DFT results

Calculations on t-phase HfO$_{2}$ (space group P42/nmc) with 18.8 cation% Ge (stress-free, Hf$_{26}$Ge$_{6}$O$_{64}$ SQS supercell, one configuration) with HSE06 (remark: not checked against measurements; the tetragonal cell is distorted, and is tetragonal only on average) yield an average high-frequency dielectric constant ε$_{∞}$ of 4.27.

Calculations on P21/c HfO$_{2}$ with 9.38% of the cations replaced by Be, charge-balanced by O vacancies at 4.69% site concentration (stress-free, Hf$_{29}$Be$_{3}$O$_{61}$ SQS supercell, one configuration) with LDA (remark: not checked against measurements) yield an average high-frequency dielectric constant ε$_{∞}$ of 4.72.

Calculations on monoclinic (P21/c) ZrO2 with La on 6.25% of the cation sites and compensating vacancies on 1.56% of the O sites (stress-free, one quasi-random Zr30La2O63 cell) with HSE06 (remark: not checked against measurements) yield an average high-frequency dielectric constant ε$_{∞}$ of 4.48.

Calculations on monoclinic P21/c HfO$_{2}$ co-doped with Al (3.12%) and Ta (3.12%) on the cation sublattice (stress-free, Hf$_{30}$AlTaO$_{64}$ SQS supercell, one configuration) with HSE06 (remark: not checked against measurements) yield an average high-frequency dielectric constant ε$_{∞}$ of 4.27.

With PBEsol, we obtain for P21/c HfO$_{2}$ with 3.12% of the cations replaced by Pb, charge-balanced by O vacancies at 1.56% site concentration (stress-free, Hf$_{31}$PbO$_{63}$ SQS supercell, one configuration) (remark: not checked against measurements) an average high-frequency dielectric constant ε$_{∞}$ of 5.05.

With r²SCAN+rVV10, we obtain for monoclinic (P21/c) ZrO$_{2}$ with V on 12.5% of cation sites and N on 6.25% of anion sites (stress-free, Zr$_{28}$V$_{4}$O$_{60}$N$_{4}$ SQS supercell, one configuration) (remark: not checked against measurements) an average high-frequency dielectric constant ε$_{∞}$ of 5.22.

With PBEsol, we obtain for tetragonal (P42/nmc) HfO2 with Sc on 3.12% of the cation sites and F on 1.56% of the anion sites (stress-free, one quasi-random Hf31ScO63F cell) (remark: not checked against measurements) an average high-frequency dielectric constant ε$_{∞}$ of 5.14.

With PBEsol, we obtain for tetragonal P42/nmc ZrO$_{2}$ with Ga substituting 12.5% of the cation sites and charge-compensating vacancies on 3.12% of the O sites (epitaxially strained to the (111) plane of the polar phase at -2% biaxial strain, in its own lowest-energy orientation, single Zr$_{28}$Ga$_{4}$O$_{62}$ SQS) (remark: not checked against measurements; the tetragonal cell is distorted, and is tetragonal only on average) an average high-frequency dielectric constant ε$_{∞}$ of 5.37.